Simulation summary

compound, symmetry, case, theory, remark, result
Hf3CoNi2Al3 intermetallic, #189, -, BLYP, -, V/N 16 A^3/atom
As2Ga2InSb, #119, -, HSE12, -, effective mass of electrons 0.04 mₑ
Ag2S3Si, #36, -, GGA-PBEsol, -, effective mass of electrons 0.20 mₑ
ZrPdSn intermetallic, #194, "neutral tin vacancy, 36-atom cell", HSE03, -, "near-Fermi-level density of states (DOS, window half-width ≈ 0.4 eV) 0.423 states/eV per atom"
Au5Cu4, I4/mmm, -, HSE, -, "near-Fermi-level density of states (DOS, window half-width ≈ 0.2 eV) 0.227 states/eV per atom"
CoCu3Sn6 intermetallic, #14, "(001) slab, 9.1 Å film", LDA, -, work function Φ 4.2 eV
F2NiS6, #12, -, rVV10, not the ground state, cell parameter a 8.408 Å; length of lattice vector b 10.81 Å; unit-cell parameter c 3.535 Å; ρ_calc 2.989 g/cm3; mean distance to the closest neighbouring atom 2.110 Å; angle between the a and c axes of the conventional cell 91.80 degrees
S7SeSn3Zr, #6, "two-dimensional (2D) nanosheet, 1 layer", rVV10, doubtful: the gap is so narrow that the bands may be inverted, directional harmonic mean hole mass ⟨1/m_h*⟩⁻¹ 0.311 mₑ